Calculated properties

Formula, System, Functional, Remark, QCC C_Q for In-115 [MHz]
low-density non-crystalline InGaZnO₄ (mass density 5.53 g/cm³), "In atom (bonded to 5 O at 2.07 to 2.23 Å), undefected host, quenched structure no. 4", r²SCAN with semicore states, "such values missed their lab check, which had only other elements; a learned potential made the glass", 140